Calculated properties

1. amorphous InGaZnO4, Ga atom (bonded to 5 O; 3.04 Å from the defect) at an O vacancy holding one H (charge -1; as H on metal; the missing O was bonded to 1 In, 1 Ga and 1 Zn; nearest metals In at 1.5 Å, Ga at 1.6 Å, Ga at 2.6 Å, Ga at 3.5 Å and Ga at 3.6 Å): r²SCAN (remark: not checked against measurements; a learned potential made the glass; the structure isn't a minimum in HSE06; metals trap two of the electrons, and in HSE06 such forms are almost never as stable as charge +1; without the cell's charged background, about 0.2 eV higher per unit of positive charge; with the core hole its sign may differ) initial-state Ga 1s core-level binding energy shift relative to the Ga average in the defect-free film -0.04 eV, Ga 1s BE shift (initial state only, same atom, defective minus pristine) 0.04 eV